Relaxed structures from a DFT study of the reaction SnH4(g) → SnH3* + H* (dissociative adsorption) at the two atoms of the upper terrace's last dimer (bare Si and bare Si) on otherwise H-covered Si(001)-2×1 with rebonded SB steps

They can include metastable forms and reference structures, such as a clean host or a free molecule. Learned potentials proposed many of the starting structures, and made any amorphous part.

A slab (H94Si204Sn), relaxed in r2SCAN+rVV10 with the first 128 atoms held:
299
Lattice="15.3748 0 0 0 30.7495 0 0 0 25" pbc="T T F"
H 1.922 0.789 6
H 5.766 0.789 6
H 9.609 0.789 6
H 13.453 0.789 6
H 1.922 3.055 6
H 5.766 3.055 6
H 9.609 3.055 6
H 13.453 3.055 6
H 1.922 4.633 6
H 5.766 4.633 6
H 9.609 4.633 6
H 13.453 4.633 6
H 1.922 6.899 6
H 5.766 6.899 6
H 9.609 6.899 6
H 13.453 6.899 6
H 1.922 8.476 6
H 5.766 8.476 6
H 9.609 8.476 6
H 13.453 8.476 6
H 1.922 10.742 6
H 5.766 10.742 6
H 9.609 10.742 6
H 13.453 10.742 6
H 1.922 12.32 6
H 5.766 12.32 6
H 9.609 12.32 6
H 13.453 12.32 6
H 1.922 14.586 6
H 5.766 14.586 6
H 9.609 14.586 6
H 13.453 14.586 6
H 1.922 16.164 6
H 5.766 16.164 6
H 9.609 16.164 6
H 13.453 16.164 6
H 1.922 18.43 6
H 5.766 18.43 6
H 9.609 18.43 6
H 13.453 18.43 6
H 1.922 20.007 6
H 5.766 20.007 6
H 9.609 20.007 6
H 13.453 20.007 6
H 1.922 22.273 6
H 5.766 22.273 6
H 9.609 22.273 6
H 13.453 22.273 6
H 1.922 23.851 6
H 5.766 23.851 6
H 9.609 23.851 6
H 13.453 23.851 6
H 1.922 26.117 6
H 5.766 26.117 6
H 9.609 26.117 6
H 13.453 26.117 6
H 1.922 27.695 6
H 5.766 27.695 6
H 9.609 27.695 6
H 13.453 27.695 6
H 1.922 29.961 6
H 5.766 29.961 6
H 9.609 29.961 6
H 13.453 29.961 6
Si 1.922 1.922 6.968
Si 5.766 1.922 6.968
Si 9.609 1.922 6.968
Si 13.453 1.922 6.968
Si 1.922 5.766 6.968
Si 5.766 5.766 6.968
Si 9.609 5.766 6.968
Si 13.453 5.766 6.968
Si 1.922 9.609 6.968
Si 5.766 9.609 6.968
Si 9.609 9.609 6.968
Si 13.453 9.609 6.968
Si 1.922 13.453 6.968
Si 5.766 13.453 6.968
Si 9.609 13.453 6.968
Si 13.453 13.453 6.968
Si 1.922 17.297 6.968
Si 5.766 17.297 6.968
Si 9.609 17.297 6.968
Si 13.453 17.297 6.968
Si 1.922 21.14 6.968
Si 5.766 21.14 6.968
Si 9.609 21.14 6.968
Si 13.453 21.14 6.968
Si 1.922 24.984 6.968
Si 5.766 24.984 6.968
Si 9.609 24.984 6.968
Si 13.453 24.984 6.968
Si 1.922 28.828 6.968
Si 5.766 28.828 6.968
Si 9.609 28.828 6.968
Si 13.453 28.828 6.968
Si 0 1.922 8.327
Si 3.844 1.922 8.327
Si 7.687 1.922 8.327
Si 11.531 1.922 8.327
Si 0 5.766 8.327
Si 3.844 5.766 8.327
Si 7.687 5.766 8.327
Si 11.531 5.766 8.327
Si 0 9.609 8.327
Si 3.844 9.609 8.327
Si 7.687 9.609 8.327
Si 11.531 9.609 8.327
Si 0 13.453 8.327
Si 3.844 13.453 8.327
Si 7.687 13.453 8.327
Si 11.531 13.453 8.327
Si 0 17.297 8.327
Si 3.844 17.297 8.327
Si 7.687 17.297 8.327
Si 11.531 17.297 8.327
Si 0 21.14 8.327
Si 3.844 21.14 8.327
Si 7.687 21.14 8.327
Si 11.531 21.14 8.327
Si 0 24.984 8.327
Si 3.844 24.984 8.327
Si 7.687 24.984 8.327
Si 11.531 24.984 8.327
Si 0 28.828 8.327
Si 3.844 28.828 8.327
Si 7.687 28.828 8.327
Si 11.531 28.828 8.327
Si 0 3.844 9.63
Si 3.844 3.844 9.63
Si 7.688 3.844 9.63
Si 11.531 3.844 9.63
Si 3.856 11.526 9.614
Si 7.662 11.525 9.612
Si 11.544 11.527 9.618
Si 15.347 11.527 9.618
Si 3.864 26.911 9.616
Si 7.669 26.911 9.616
Si 11.552 26.911 9.615
Si 15.356 26.911 9.615
Si 3.869 15.38 9.669
Si 7.671 15.379 9.672
Si 11.56 15.38 9.67
Si 15.349 15.38 9.67
Si 3.874 19.219 9.709
Si 7.655 19.22 9.709
Si 11.566 19.22 9.71
Si 15.338 19.217 9.714
Si 3.869 23.057 9.669
Si 7.664 23.057 9.669
Si 11.558 23.057 9.667
Si 15.351 23.056 9.668
Si 3.843 7.717 9.792
Si 7.689 7.718 9.794
Si 11.536 7.717 9.793
Si 15.371 7.718 9.795
Si 3.846 30.719 9.794
Si 7.686 30.719 9.794
Si 11.533 30.719 9.794
Si 15.373 30.719 9.794
Si 1.922 3.843 10.944
Si 5.766 3.842 10.944
Si 9.61 3.843 10.944
Si 13.453 3.844 10.945
Si 1.916 11.497 10.869
Si 9.598 11.492 10.867
Si 1.922 26.939 10.869
Si 9.61 26.943 10.869
Si 5.76 11.574 10.953
Si 13.446 11.583 10.965
Si 1.922 15.38 10.953
Si 9.617 15.383 10.961
Si 1.921 19.217 11.007
Si 9.611 19.228 11.001
Si 1.923 23.055 10.953
Si 9.612 23.061 10.95
Si 5.766 26.858 10.958
Si 13.454 26.857 10.957
Si 5.771 15.427 11.07
Si 13.455 15.429 11.079
Si 5.766 23.011 11.072
Si 13.455 23.009 11.073
Si 1.921 7.757 11.233
Si 5.764 7.771 11.238
Si 9.616 7.756 11.233
Si 13.453 7.781 11.248
Si 5.765 19.222 11.169
Si 13.45 19.212 11.182
Si 1.922 30.679 11.234
Si 5.766 30.659 11.244
Si 9.61 30.68 11.234
Si 13.453 30.659 11.245
Si 1.915 13.393 12.162
Si 9.633 13.391 12.169
Si 1.923 25.043 12.161
Si 9.611 25.047 12.16
Si 5.755 13.467 12.332
Si 13.437 13.473 12.348
Si 1.92 17.268 12.306
Si 9.641 17.28 12.301
Si 1.923 21.167 12.304
Si 9.617 21.175 12.299
Si 5.767 24.967 12.338
Si 13.454 24.967 12.337
Si 1.922 2.009 12.428
Si 5.766 2.003 12.426
Si 9.61 2.01 12.428
Si 13.453 2.003 12.426
Si 1.922 5.677 12.428
Si 5.766 5.682 12.425
Si 9.611 5.677 12.428
Si 13.453 5.685 12.426
Si 1.918 9.848 12.524
Si 9.632 9.844 12.521
Si 5.76 9.868 12.549
Si 5.762 17.275 12.549
Si 1.922 28.588 12.525
Si 9.611 28.59 12.525
Si 13.447 9.883 12.565
Si 13.436 17.267 12.57
Si 5.767 21.166 12.554
Si 13.453 21.164 12.555
Si 5.766 28.558 12.559
Si 13.454 28.558 12.559
Si 7.74 13.074 13.535
Si -0.001 2.638 13.641
Si 3.845 2.638 13.641
Si 7.686 2.638 13.641
Si 11.533 2.638 13.641
Si 3.845 5.048 13.641
Si 7.687 5.05 13.64
Si 11.534 5.048 13.642
Si 15.373 5.049 13.641
Si 0.054 13.134 13.567
Si 3.776 13.126 13.566
Si 11.461 13.181 13.608
Si 0.063 25.303 13.567
Si 3.783 25.304 13.567
Si 7.752 25.308 13.566
Si 11.471 25.304 13.567
Si 0.021 10.635 13.737
Si 3.819 10.628 13.733
Si 7.717 10.59 13.717
Si 11.515 10.668 13.747
Si 0.024 27.802 13.736
Si 3.821 27.802 13.736
Si 7.712 27.805 13.735
Si 11.508 27.803 13.736
Si 11.406 17.117 13.837
Si 0.11 17.179 13.803
Si 3.73 17.18 13.805
Si 7.811 17.224 13.776
Si 0.116 21.255 13.803
Si 3.73 21.257 13.803
Si 7.809 21.273 13.793
Si 11.419 21.253 13.806
Si 8.628 15.06 14.615
Si 0.707 15.066 14.901
Si 3.128 15.063 14.895
Si 0.712 23.369 14.9
Si 3.133 23.37 14.9
Si 8.404 23.378 14.898
Si 10.824 23.37 14.899
H 0 2.112 15.039
H 3.845 2.112 15.039
H 7.687 2.113 15.039
H 11.532 2.111 15.039
H 0 5.575 15.039
H 3.845 5.575 15.039
H 7.687 5.576 15.038
H 11.532 5.574 15.04
Si 0.714 19.216 14.98
Si 3.129 19.219 14.98
Si 8.427 19.248 14.965
Si 10.841 19.203 14.971
H 0.042 10.145 15.147
H 3.807 10.138 15.144
H 7.725 10.131 15.138
H 11.487 10.14 15.144
Si 10.935 15.062 15.135
H 0.04 28.293 15.146
H 3.805 28.293 15.146
H 7.728 28.296 15.145
H 11.493 28.295 15.145
H 7.822 14.879 16.162
H 0.235 15.067 16.319
H 3.617 15.06 16.311
H 0.23 23.369 16.314
H 3.617 23.369 16.314
H 7.916 23.37 16.31
H 11.306 23.372 16.313
H 0.226 19.219 16.392
H 3.625 19.216 16.391
H 7.906 19.244 16.368
H 11.301 19.225 16.394
H 5.891 16.86 16.617
Sn 7.142 16.014 17.397
H 8.457 16.964 17.89
H 6.59 14.925 18.588

A slab (H94Si204Sn), relaxed in r2SCAN+rVV10 with the first 128 atoms held:
299
Lattice="15.3748 0 0 0 30.7495 0 0 0 25" pbc="T T F"
H 1.922 0.789 6
H 5.766 0.789 6
H 9.609 0.789 6
H 13.453 0.789 6
H 1.922 3.055 6
H 5.766 3.055 6
H 9.609 3.055 6
H 13.453 3.055 6
H 1.922 4.633 6
H 5.766 4.633 6
H 9.609 4.633 6
H 13.453 4.633 6
H 1.922 6.899 6
H 5.766 6.899 6
H 9.609 6.899 6
H 13.453 6.899 6
H 1.922 8.476 6
H 5.766 8.476 6
H 9.609 8.476 6
H 13.453 8.476 6
H 1.922 10.742 6
H 5.766 10.742 6
H 9.609 10.742 6
H 13.453 10.742 6
H 1.922 12.32 6
H 5.766 12.32 6
H 9.609 12.32 6
H 13.453 12.32 6
H 1.922 14.586 6
H 5.766 14.586 6
H 9.609 14.586 6
H 13.453 14.586 6
H 1.922 16.164 6
H 5.766 16.164 6
H 9.609 16.164 6
H 13.453 16.164 6
H 1.922 18.43 6
H 5.766 18.43 6
H 9.609 18.43 6
H 13.453 18.43 6
H 1.922 20.007 6
H 5.766 20.007 6
H 9.609 20.007 6
H 13.453 20.007 6
H 1.922 22.273 6
H 5.766 22.273 6
H 9.609 22.273 6
H 13.453 22.273 6
H 1.922 23.851 6
H 5.766 23.851 6
H 9.609 23.851 6
H 13.453 23.851 6
H 1.922 26.117 6
H 5.766 26.117 6
H 9.609 26.117 6
H 13.453 26.117 6
H 1.922 27.695 6
H 5.766 27.695 6
H 9.609 27.695 6
H 13.453 27.695 6
H 1.922 29.961 6
H 5.766 29.961 6
H 9.609 29.961 6
H 13.453 29.961 6
Si 1.922 1.922 6.968
Si 5.766 1.922 6.968
Si 9.609 1.922 6.968
Si 13.453 1.922 6.968
Si 1.922 5.766 6.968
Si 5.766 5.766 6.968
Si 9.609 5.766 6.968
Si 13.453 5.766 6.968
Si 1.922 9.609 6.968
Si 5.766 9.609 6.968
Si 9.609 9.609 6.968
Si 13.453 9.609 6.968
Si 1.922 13.453 6.968
Si 5.766 13.453 6.968
Si 9.609 13.453 6.968
Si 13.453 13.453 6.968
Si 1.922 17.297 6.968
Si 5.766 17.297 6.968
Si 9.609 17.297 6.968
Si 13.453 17.297 6.968
Si 1.922 21.14 6.968
Si 5.766 21.14 6.968
Si 9.609 21.14 6.968
Si 13.453 21.14 6.968
Si 1.922 24.984 6.968
Si 5.766 24.984 6.968
Si 9.609 24.984 6.968
Si 13.453 24.984 6.968
Si 1.922 28.828 6.968
Si 5.766 28.828 6.968
Si 9.609 28.828 6.968
Si 13.453 28.828 6.968
Si 0 1.922 8.327
Si 3.844 1.922 8.327
Si 7.687 1.922 8.327
Si 11.531 1.922 8.327
Si 0 5.766 8.327
Si 3.844 5.766 8.327
Si 7.687 5.766 8.327
Si 11.531 5.766 8.327
Si 0 9.609 8.327
Si 3.844 9.609 8.327
Si 7.687 9.609 8.327
Si 11.531 9.609 8.327
Si 0 13.453 8.327
Si 3.844 13.453 8.327
Si 7.687 13.453 8.327
Si 11.531 13.453 8.327
Si 0 17.297 8.327
Si 3.844 17.297 8.327
Si 7.687 17.297 8.327
Si 11.531 17.297 8.327
Si 0 21.14 8.327
Si 3.844 21.14 8.327
Si 7.687 21.14 8.327
Si 11.531 21.14 8.327
Si 0 24.984 8.327
Si 3.844 24.984 8.327
Si 7.687 24.984 8.327
Si 11.531 24.984 8.327
Si 0 28.828 8.327
Si 3.844 28.828 8.327
Si 7.687 28.828 8.327
Si 11.531 28.828 8.327
Si 0 3.844 9.63
Si 3.844 3.844 9.63
Si 7.687 3.844 9.629
Si 11.53 3.844 9.63
Si 3.873 11.527 9.618
Si 7.675 11.528 9.618
Si 11.557 11.524 9.612
Si 15.362 11.526 9.615
Si 3.863 26.911 9.615
Si 7.667 26.911 9.615
Si 11.55 26.911 9.616
Si 15.355 26.911 9.616
Si 3.87 15.381 9.67
Si 7.658 15.381 9.669
Si 11.547 15.379 9.671
Si 15.349 15.38 9.67
Si 3.881 19.217 9.714
Si 7.653 19.22 9.71
Si 11.563 19.22 9.709
Si 15.344 19.219 9.709
Si 3.868 23.056 9.669
Si 7.66 23.057 9.668
Si 11.554 23.057 9.669
Si 15.35 23.057 9.668
Si 0 7.716 9.792
Si 3.848 7.718 9.795
Si 7.682 7.717 9.793
Si 11.53 7.718 9.795
Si 3.845 30.719 9.794
Si 7.685 30.719 9.794
Si 11.533 30.719 9.794
Si 15.373 30.719 9.794
Si 1.922 3.843 10.944
Si 5.765 3.844 10.945
Si 9.609 3.843 10.944
Si 13.453 3.842 10.944
Si 1.929 11.497 10.869
Si 9.622 11.492 10.867
Si 1.921 26.939 10.869
Si 9.608 26.943 10.868
Si 5.774 11.583 10.966
Si 13.459 11.574 10.953
Si 1.922 15.38 10.953
Si 9.601 15.383 10.959
Si 1.923 19.217 11.007
Si 9.608 19.228 11.001
Si 1.921 23.055 10.953
Si 9.606 23.061 10.951
Si 5.765 26.857 10.958
Si 13.452 26.858 10.957
Si 5.764 15.429 11.079
Si 13.448 15.426 11.07
Si 5.764 23.008 11.073
Si 13.452 23.011 11.071
Si 1.923 7.757 11.233
Si 5.766 7.781 11.248
Si 9.603 7.756 11.233
Si 13.455 7.771 11.237
Si 5.77 19.212 11.183
Si 13.454 19.222 11.169
Si 1.922 30.679 11.234
Si 5.765 30.659 11.245
Si 9.608 30.68 11.234
Si 13.453 30.66 11.244
Si 1.929 13.393 12.162
Si 9.586 13.391 12.167
Si 1.921 25.043 12.161
Si 9.607 25.047 12.16
Si 5.783 13.474 12.349
Si 13.461 13.466 12.333
Si 1.924 17.267 12.306
Si 9.578 17.279 12.3
Si 1.921 21.166 12.305
Si 9.6 21.175 12.3
Si 5.765 24.967 12.337
Si 13.451 24.968 12.338
Si 1.922 2.009 12.428
Si 5.765 2.003 12.426
Si 9.609 2.01 12.428
Si 13.453 2.003 12.426
Si 1.922 5.677 12.428
Si 5.766 5.685 12.426
Si 9.607 5.677 12.427
Si 13.453 5.682 12.425
Si 1.926 9.848 12.525
Si 9.586 9.844 12.522
Si 13.458 9.867 12.549
Si 13.456 17.275 12.547
Si 1.921 28.588 12.525
Si 9.608 28.591 12.524
Si 5.773 9.883 12.566
Si 5.785 17.266 12.572
Si 5.766 21.164 12.557
Si 13.451 21.167 12.553
Si 5.765 28.558 12.559
Si 13.453 28.559 12.558
Si 11.475 13.074 13.536
Si 3.845 2.638 13.641
Si 7.685 2.637 13.642
Si 11.532 2.638 13.641
Si 15.373 2.638 13.641
Si -0.001 5.049 13.641
Si 3.846 5.049 13.641
Si 7.685 5.048 13.642
Si 11.531 5.05 13.64
Si 0.067 13.126 13.565
Si 3.79 13.134 13.567
Si 7.759 13.184 13.609
Si 0.061 25.304 13.566
Si 3.78 25.303 13.567
Si 7.748 25.305 13.567
Si 11.466 25.31 13.566
Si 0.024 10.627 13.733
Si 3.823 10.635 13.737
Si 11.501 10.59 13.717
Si 7.704 10.67 13.748
Si 0.023 27.803 13.736
Si 3.819 27.802 13.736
Si 7.71 27.803 13.736
Si 11.506 27.806 13.735
Si 7.815 17.113 13.839
Si 0.113 17.179 13.805
Si 3.733 17.178 13.804
Si 11.407 17.226 13.773
Si 0.113 21.256 13.803
Si 3.727 21.255 13.805
Si 7.8 21.252 13.81
Si 11.41 21.275 13.793
Si 10.587 15.063 14.611
Si 0.716 15.062 14.894
Si 3.137 15.065 14.902
Si 0.71 23.37 14.9
Si 3.131 23.369 14.9
Si 8.396 23.37 14.9
Si 10.816 23.38 14.898
H -0.001 2.112 15.039
H 3.844 2.112 15.039
H 7.686 2.11 15.039
H 11.531 2.113 15.039
H 3.844 5.575 15.039
H 7.687 5.574 15.039
H 11.532 5.576 15.037
H 15.373 5.575 15.038
Si 0.712 19.217 14.98
Si 3.128 19.215 14.981
Si 8.383 19.199 14.974
Si 10.794 19.25 14.963
H 0.036 10.138 15.144
H 3.802 10.145 15.147
H 7.732 10.14 15.145
H 11.494 10.129 15.137
Si 8.284 15.061 15.143
H 0.039 28.293 15.146
H 3.803 28.293 15.146
H 7.726 28.295 15.145
H 11.491 28.297 15.144
H 11.403 14.887 16.159
H 0.228 15.06 16.31
H 3.609 15.067 16.319
H 0.225 23.369 16.313
H 3.613 23.369 16.314
H 7.914 23.375 16.315
H 11.306 23.373 16.31
H 0.212 19.213 16.39
H 3.616 19.217 16.393
H 7.939 19.215 16.402
H 11.312 19.246 16.366
H 13.34 16.87 16.577
Sn 12.127 15.998 17.387
H 10.824 16.929 17.946
H 12.723 14.896 18.544

A slab (H94Si204Sn), relaxed in r2SCAN+rVV10 with the first 128 atoms held:
299
Lattice="15.3748 0 0 0 30.7495 0 0 0 25" pbc="T T F"
H 1.922 0.789 6
H 5.766 0.789 6
H 9.609 0.789 6
H 13.453 0.789 6
H 1.922 3.055 6
H 5.766 3.055 6
H 9.609 3.055 6
H 13.453 3.055 6
H 1.922 4.633 6
H 5.766 4.633 6
H 9.609 4.633 6
H 13.453 4.633 6
H 1.922 6.899 6
H 5.766 6.899 6
H 9.609 6.899 6
H 13.453 6.899 6
H 1.922 8.476 6
H 5.766 8.476 6
H 9.609 8.476 6
H 13.453 8.476 6
H 1.922 10.742 6
H 5.766 10.742 6
H 9.609 10.742 6
H 13.453 10.742 6
H 1.922 12.32 6
H 5.766 12.32 6
H 9.609 12.32 6
H 13.453 12.32 6
H 1.922 14.586 6
H 5.766 14.586 6
H 9.609 14.586 6
H 13.453 14.586 6
H 1.922 16.164 6
H 5.766 16.164 6
H 9.609 16.164 6
H 13.453 16.164 6
H 1.922 18.43 6
H 5.766 18.43 6
H 9.609 18.43 6
H 13.453 18.43 6
H 1.922 20.007 6
H 5.766 20.007 6
H 9.609 20.007 6
H 13.453 20.007 6
H 1.922 22.273 6
H 5.766 22.273 6
H 9.609 22.273 6
H 13.453 22.273 6
H 1.922 23.851 6
H 5.766 23.851 6
H 9.609 23.851 6
H 13.453 23.851 6
H 1.922 26.117 6
H 5.766 26.117 6
H 9.609 26.117 6
H 13.453 26.117 6
H 1.922 27.695 6
H 5.766 27.695 6
H 9.609 27.695 6
H 13.453 27.695 6
H 1.922 29.961 6
H 5.766 29.961 6
H 9.609 29.961 6
H 13.453 29.961 6
Si 1.922 1.922 6.968
Si 5.766 1.922 6.968
Si 9.609 1.922 6.968
Si 13.453 1.922 6.968
Si 1.922 5.766 6.968
Si 5.766 5.766 6.968
Si 9.609 5.766 6.968
Si 13.453 5.766 6.968
Si 1.922 9.609 6.968
Si 5.766 9.609 6.968
Si 9.609 9.609 6.968
Si 13.453 9.609 6.968
Si 1.922 13.453 6.968
Si 5.766 13.453 6.968
Si 9.609 13.453 6.968
Si 13.453 13.453 6.968
Si 1.922 17.297 6.968
Si 5.766 17.297 6.968
Si 9.609 17.297 6.968
Si 13.453 17.297 6.968
Si 1.922 21.14 6.968
Si 5.766 21.14 6.968
Si 9.609 21.14 6.968
Si 13.453 21.14 6.968
Si 1.922 24.984 6.968
Si 5.766 24.984 6.968
Si 9.609 24.984 6.968
Si 13.453 24.984 6.968
Si 1.922 28.828 6.968
Si 5.766 28.828 6.968
Si 9.609 28.828 6.968
Si 13.453 28.828 6.968
Si 0 1.922 8.327
Si 3.844 1.922 8.327
Si 7.687 1.922 8.327
Si 11.531 1.922 8.327
Si 0 5.766 8.327
Si 3.844 5.766 8.327
Si 7.687 5.766 8.327
Si 11.531 5.766 8.327
Si 0 9.609 8.327
Si 3.844 9.609 8.327
Si 7.687 9.609 8.327
Si 11.531 9.609 8.327
Si 0 13.453 8.327
Si 3.844 13.453 8.327
Si 7.687 13.453 8.327
Si 11.531 13.453 8.327
Si 0 17.297 8.327
Si 3.844 17.297 8.327
Si 7.687 17.297 8.327
Si 11.531 17.297 8.327
Si 0 21.14 8.327
Si 3.844 21.14 8.327
Si 7.687 21.14 8.327
Si 11.531 21.14 8.327
Si 0 24.984 8.327
Si 3.844 24.984 8.327
Si 7.687 24.984 8.327
Si 11.531 24.984 8.327
Si 0 28.828 8.327
Si 3.844 28.828 8.327
Si 7.687 28.828 8.327
Si 11.531 28.828 8.327
Si 0 3.844 9.63
Si 3.844 3.844 9.63
Si 7.688 3.844 9.63
Si 11.531 3.844 9.63
Si 3.864 11.527 9.616
Si 7.667 11.526 9.615
Si 11.55 11.526 9.616
Si 15.356 11.526 9.616
Si 3.863 26.911 9.616
Si 7.668 26.911 9.616
Si 11.551 26.911 9.616
Si 15.355 26.911 9.616
Si 3.869 15.38 9.67
Si 7.661 15.38 9.668
Si 11.556 15.38 9.668
Si 15.351 15.38 9.668
Si 3.876 19.218 9.712
Si 7.652 19.22 9.709
Si 11.563 19.219 9.71
Si 15.342 19.219 9.71
Si 3.869 23.056 9.669
Si 7.663 23.056 9.669
Si 11.556 23.056 9.669
Si 15.35 23.056 9.669
Si 3.846 7.718 9.795
Si 7.686 7.718 9.795
Si 11.533 7.718 9.795
Si 15.373 7.718 9.795
Si 3.846 30.719 9.795
Si 7.685 30.719 9.795
Si 11.533 30.719 9.795
Si 15.373 30.719 9.795
Si 1.922 3.844 10.944
Si 5.766 3.844 10.944
Si 9.609 3.844 10.944
Si 13.453 3.844 10.944
Si 1.922 11.497 10.87
Si 9.608 11.495 10.868
Si 9.608 15.381 10.95
Si 1.922 26.94 10.869
Si 9.609 26.94 10.869
Si 5.766 11.58 10.959
Si 13.453 11.578 10.957
Si 1.922 15.381 10.954
Si 1.921 19.217 11.007
Si 9.606 19.223 11.002
Si 1.922 23.056 10.953
Si 9.609 23.057 10.953
Si 5.766 26.857 10.958
Si 13.453 26.857 10.958
Si 5.766 15.428 11.074
Si 13.454 15.429 11.07
Si 5.766 23.008 11.073
Si 13.453 23.009 11.073
Si 1.922 7.758 11.234
Si 5.766 7.778 11.245
Si 9.61 7.758 11.235
Si 13.453 7.778 11.245
Si 5.765 19.218 11.175
Si 13.453 19.219 11.173
Si 1.922 30.679 11.234
Si 5.766 30.659 11.245
Si 9.609 30.679 11.234
Si 13.453 30.659 11.245
Si 1.923 13.394 12.162
Si 9.606 13.394 12.157
Si 1.922 25.043 12.161
Si 9.609 25.044 12.161
Si 5.768 13.471 12.341
Si 13.458 13.471 12.335
Si 1.92 17.268 12.307
Si 9.602 17.273 12.295
Si 1.922 21.167 12.304
Si 9.609 21.168 12.305
Si 5.766 24.966 12.338
Si 13.453 24.966 12.338
Si 1.922 2.01 12.428
Si 5.766 2.003 12.426
Si 9.609 2.01 12.428
Si 13.453 2.003 12.426
Si 1.922 5.678 12.428
Si 5.766 5.684 12.426
Si 9.61 5.677 12.429
Si 13.453 5.684 12.426
Si 1.923 9.849 12.526
Si 9.611 9.849 12.526
Si 1.922 28.588 12.525
Si 9.609 28.588 12.525
Si 5.767 9.879 12.56
Si 13.454 9.879 12.56
Si 5.766 17.272 12.558
Si 13.455 17.272 12.553
Si 5.766 21.164 12.557
Si 13.453 21.165 12.556
Si 5.766 28.557 12.559
Si 13.453 28.557 12.559
Si -0.001 2.638 13.642
Si 3.845 2.638 13.642
Si 7.686 2.638 13.642
Si 11.533 2.638 13.642
Si -0.001 5.049 13.642
Si 3.845 5.049 13.642
Si 7.686 5.049 13.642
Si 11.533 5.049 13.642
Si 0.064 13.133 13.569
Si 3.783 13.133 13.568
Si 7.754 13.133 13.57
Si 11.469 13.136 13.552
Si 0.063 25.303 13.567
Si 3.781 25.303 13.567
Si 7.75 25.303 13.567
Si 11.469 25.303 13.567
Si 0.024 10.634 13.737
Si 3.821 10.635 13.737
Si 7.713 10.634 13.737
Si 11.509 10.638 13.737
Si 0.024 27.802 13.736
Si 3.82 27.802 13.736
Si 7.711 27.802 13.736
Si 11.507 27.802 13.737
Si 0.114 17.18 13.809
Si 3.728 17.18 13.805
Si 7.805 17.182 13.805
Si 11.41 17.183 13.783
Si 0.116 21.256 13.804
Si 3.728 21.256 13.804
Si 7.804 21.256 13.805
Si 11.416 21.255 13.804
Si 0.713 15.066 14.904
Si 3.133 15.066 14.902
Si 8.411 15.069 14.902
Si 10.833 15.073 14.893
Si 0.711 23.369 14.901
Si 3.132 23.369 14.901
Si 8.399 23.37 14.901
Si 10.82 23.369 14.901
H -0.001 2.112 15.039
H 3.845 2.112 15.039
H 7.687 2.112 15.039
H 11.532 2.112 15.039
H -0.001 5.575 15.039
H 3.845 5.575 15.039
H 7.687 5.575 15.039
H 11.532 5.575 15.039
Si 0.713 19.218 14.983
Si 3.129 19.218 14.982
Si 8.405 19.219 14.981
Si 10.82 19.213 14.977
H 0.04 10.144 15.147
H 3.805 10.143 15.146
H 7.728 10.143 15.147
H 11.492 10.152 15.148
H 0.04 28.293 15.146
H 3.804 28.293 15.146
H 7.727 28.293 15.146
H 11.492 28.293 15.146
H 0.233 15.061 16.318
H 3.618 15.067 16.315
H 7.927 15.069 16.316
H 0.227 23.369 16.314
H 3.616 23.369 16.314
H 7.915 23.37 16.314
H 11.304 23.369 16.314
H 0.221 19.221 16.394
H 3.623 19.218 16.392
H 7.913 19.217 16.392
H 11.316 19.202 16.387
Sn 11.815 15.178 17.277
H 13.108 16.304 17.299
H 12.43 13.655 17.765
H 10.653 15.685 18.428
